DFT results

Within r²SCAN+rVV10, GeSiAsP (P3m1) is found to have a mean on site force constant (Ge) of 221 N/m, a mean on site force constant (Si) of 213 N/m, a mean on site force constant (As) of 176 N/m and a mean on site force constant (P) of 168 N/m.

MoMn2P12 (#15) was studied in r²SCAN, where its mean on site force constant (Mo) equals 298 N/m, its mean on site force constant (Mn) equals 376 N/m and its mean on site force constant (P) equals 232 N/m.

CaLa4Si3O13 (#173) was studied in r²SCAN, where its mean on site force constant (Ca) equals 125 N/m, its mean on site force constant (La) equals 193 N/m, its mean on site force constant (Si) equals 745 N/m and its mean on site force constant (O) equals 251 N/m.

LaNi2Si (#166) was studied in r²SCAN, where its mean on site force constant (La) equals 72 N/m, its mean on site force constant (Ni) equals 126 N/m and its mean on site force constant (Si) equals 149 N/m.

Within r²SCAN+U, SrVMoO6 (#1) is found to have a mean on site force constant (Sr) of 92 N/m, a mean on site force constant (V) of 411 N/m, a mean on site force constant (Mo) of 614 N/m and a mean on site force constant (O) of 225 N/m.

AgPb2Br5 (#15) was studied in r²SCAN+rVV10, where its mean on site force constant (Ag) equals 35 N/m, its mean on site force constant (Pb) equals 43 N/m and its mean on site force constant (Br) equals 45 N/m.

Pa2N3Cl (C2/m) was studied in r²SCAN+rVV10, where its mean on site force constant (Pa) equals 357 N/m, its mean on site force constant (N) equals 198 N/m and its mean on site force constant (Cl) equals 62 N/m.

ZnVO3 (#2) was studied in r²SCAN+U, where its mean on site force constant (Zn) equals 154 N/m, its mean on site force constant (V) equals 404 N/m and its mean on site force constant (O) equals 221 N/m.

Within r²SCAN+rVV10, Sr2ZnAsP (#36) is found to have a mean on site force constant (Sr) of 85 N/m, a mean on site force constant (Zn) of 71 N/m, a mean on site force constant (As) of 108 N/m and a mean on site force constant (P) of 96 N/m.

Within r²SCAN, Ti8CN7 (#225) is found to have a mean on site force constant (Ti) of 215 N/m, a mean on site force constant (C) of 298 N/m and a mean on site force constant (N) of 236 N/m.

Within r²SCAN+rVV10, BaPdS2 (#63) is found to have a mean on site force constant (Ba) of 60 N/m, a mean on site force constant (Pd) of 185 N/m and a mean on site force constant (S) of 111 N/m.

TlBiS2 (R-3m) was studied in r²SCAN+rVV10, where its mean on site force constant (Tl) equals 26 N/m, its mean on site force constant (Bi) equals 85 N/m and its mean on site force constant (S) equals 64 N/m.

Ba4In2Te2Se5 (#127) was studied in r²SCAN+rVV10, where its mean on site force constant (Ba) equals 59 N/m, its mean on site force constant (In) equals 136 N/m, its mean on site force constant (Te) equals 79 N/m and its mean on site force constant (Se) equals 83 N/m.

BaSrAs2 (P-62m) was studied in r²SCAN+rVV10, where its mean on site force constant (Ba) equals 73 N/m, its mean on site force constant (Sr) equals 72 N/m and its mean on site force constant (As) equals 85 N/m.

Cu2MgSiS4 (#121) was studied in r²SCAN, where its mean on site force constant (Cu) equals 64 N/m, its mean on site force constant (Mg) equals 102 N/m, its mean on site force constant (Si) equals 286 N/m and its mean on site force constant (S) equals 171 N/m.

Within r²SCAN, CsSi(P2O7)F (P21) is found to have a mean on site force constant (Cs) of 30 N/m, a mean on site force constant (Si) of 511 N/m, a mean on site force constant (P) of 1060 N/m, a mean on site force constant (O) of 409 N/m and a mean on site force constant (F) of 186 N/m.

Sr3YCr2O8 (#1) was studied in r²SCAN+U, where its mean on site force constant (Sr) equals 136 N/m, its mean on site force constant (Y) equals 178 N/m, its mean on site force constant (Cr) equals 387 N/m and its mean on site force constant (O) equals 172 N/m.

Within r²SCAN, CuPtGaO4 (Imma) is found to have a mean on site force constant (Cu) of 55 N/m, a mean on site force constant (Pt) of 649 N/m, a mean on site force constant (Ga) of 262 N/m and a mean on site force constant (O) of 223 N/m.

Within r²SCAN, GaCrS3 (C2/c) is found to have a mean on site force constant (Ga) of 177 N/m, a mean on site force constant (Cr) of 188 N/m and a mean on site force constant (S) of 156 N/m.

Within r²SCAN+U, Mg(VO)2(PO4)2 (#14) is found to have a mean on site force constant (Mg) of 170 N/m, a mean on site force constant (V) of 503 N/m, a mean on site force constant (P) of 987 N/m and a mean on site force constant (O) of 341 N/m.

Within r²SCAN, RhSb3 (#204) is found to have a mean on site force constant (Rh) of 223 N/m and a mean on site force constant (Sb) of 156 N/m.

Within r²SCAN, YMoN3 (#26) is found to have a mean on site force constant (Y) of 178 N/m, a mean on site force constant (Mo) of 610 N/m and a mean on site force constant (N) of 250 N/m.

Within r²SCAN, half-Heusler LiZnP is found to have a mean on site force constant (Li) of 54 N/m, a mean on site force constant (Zn) of 85 N/m and a mean on site force constant (P) of 147 N/m.

Cu2FeGeSe4 (I-42m) was studied in r²SCAN, where its mean on site force constant (Cu) equals 70 N/m, its mean on site force constant (Fe) equals 113 N/m, its mean on site force constant (Ge) equals 178 N/m and its mean on site force constant (Se) equals 135 N/m.